## ordered Ta₀.₆Nb₀.₄C in C2/m, neutral C vacancy defect (VC) (site 1 of 3), 30-atom supercell
DFT (LDA) results
density of states within about 0.4 eV of the Fermi level: 0.348 states/eV per atom

## Mg3Si2GeP6 in P31m
DFT-PBEsol results
remark: doubtful: the average over energy may be far from the value at the Fermi level itself, and can even change the other way
density of states within about 0.4 eV of the Fermi level: 0.261 states/eV per atom

## MgCu2-type SrAl2 in Fd-3m, neutral Sr vacancy, 48-atom cell
LAK results
remark: doubtful: the average over energy may be far from the value at the Fermi level itself, and can even change the other way
density of states within about 0.4 eV of the Fermi level: 0.497 states/eV per atom

## Li2PdAl in F-43m, neutral Li-on-Pd antisite, 32-atom cell
DFT-PBE results
remark: doubtful
density of states within about 0.4 eV of the Fermi level: 0.366 states/eV per atom

## Nb₄N₅ in I4/m
DFT-PBE results
density of states within about 0.4 eV of the Fermi level: 0.242 states/eV per atom

## CoNi₃Al₄ in R3̄m
DFT-PBEsol results
density of states within about 0.4 eV of the Fermi level: 0.518 states/eV per atom

## Au in Fm-3m, neutral Au interstitial, 27-atom cell
DFT-PBE results
remark: doubtful
density of states within about 0.4 eV of the Fermi level: 0.293 states/eV per atom

## Sc₃B₅As₈ in Pm, C at the As position (CAs) (site 8 of 8), 1 out of 16
DFT-PBE results
density of states within about 0.4 eV of the Fermi level: 0.319 states/eV per atom

## CsOs2O6 in Fd-3m, neutral Os vacancy, 36-atom cell
DFT-r2SCAN results
remark: doubtful: the average over energy may be far from the value at the Fermi level itself, and can even change the other way
density of states within about 0.4 eV of the Fermi level: 0.460 states/eV per atom

## Ba₂LiOsO₆ in Fm3̄m, W at the Os position (WOs), 1 out of 4
revPBE results
remark: doubtful
density of states within about 0.4 eV of the Fermi level: 0.244 states/eV per atom

## Hf₅NbC₆ in P3̄m1
r2SCAN+rVV10 results
density of states within about 0.4 eV of the Fermi level: 0.186 states/eV per atom

## CaCu5-type SrPt₅
DFT-PBE results
density of states within about 0.4 eV of the Fermi level: 0.713 states/eV per atom

## InSnPBr in R3m
DFT (LDA) results
density of states within about 0.4 eV of the Fermi level: 0.375 states/eV per atom

## tetragonal Ta₅Si₃, Sb at the Si position (SbSi) (9-fold site), doped with 8.33% antimony
DFT-PBEsol results
density of states within about 0.4 eV of the Fermi level: 0.396 states/eV per atom

## RbCu₄S₃ in P4/mmm, neutral interstitial Cu (Cuᵢ), 32-atom supercell
TPSS results
remark: doubtful
density of states within about 0.4 eV of the Fermi level: 0.341 states/eV per atom

## ZrCuSiAs in P4/nmm
DFT-r2SCAN results
density of states within about 0.4 eV of the Fermi level: 0.168 states/eV per atom